Simulation summary

crystal  space group  theory  average QTAIM atomic volume of Rb [Å^3]  average QTAIM atomic volume of As [Å^3]  average QTAIM atomic volume of F [Å^3]
Rb2AsF6  Fm-3m  r2SCAN meta-GGA  25.5  7.6  16.3